Calculated properties

## Ag₁₂InZn₃ [P4/mmm]
r2SCAN results
ħω_p (intraband, unscreened): 7.57 eV
unscreened plasma energy (minimum over polarisation directions): 7.04 eV
−Re(ε)/Im(ε) at a wavelength of 633 nm: 2.4
solar absorptance αs (opaque): 14 %
fraction of daylight transmitted by a 10-nm-thick film: 38 %
hyperbolic window width: 0.00 eV

## F₅GeKMn [C2/c]
HSE06 results
magnitude of the largest Mn magnetic moment within atomic spheres: 4.27 μ_B

## Al₈GdMn₄ [I4/mmm]
r2SCAN results
magnitude of CQ(Mn): 48.0 MHz
highest ν_NQR(Mn): 14.4 MHz

## Li2CaNpS4 [I-4m2]
r2SCAN results
electron density-of-states effective mass: 9.2 m_e
effective DOS Nc (T = 300 K): 7e+20 cm^-3
separation between the lowest conduction band and the next one of the same spin: 0.04 eV
effective mass of holes: 4.1 m_e
effective hole mass for density of states calculations: 4.3 m_e
valence band effective density of states Nv at 300 K: 2.2e+20 cm^-3

## C4H6MnO6 [P212121]
r2SCAN+U+rVV10 results
minimum H–O interatomic distance: 0.98 angstrom
minimum H–C interatomic distance: 1.09 angstrom
minimum C–O interatomic distance: 1.25 angstrom
minimum Mn–O interatomic distance: 2.11 angstrom

## BLaRh₄ [P6/mmm]
r2SCAN results
B 2p orbital occupancy per atom: 2.3
occupied B 2p band center relative to the Fermi level: -4.36 eV

## CuLiNp₂O₂Se₂ [P4̄m2]
r2SCAN results
convex hull distance ΔE_hull: 70 meV/atom
cohesive energy per atom: 5.31 eV atom⁻¹
calculated density: 8.82 g cm⁻³
formation energy with SOC: -2.182 eV atom⁻¹

## Ba3Ta4MoO15 [P4/mbm]
r2SCAN+U results
minimum Ta–O interatomic distance: 1.89 angstrom
minimum Mo–O interatomic distance: 1.98 angstrom
minimum Ba–O interatomic distance: 2.79 angstrom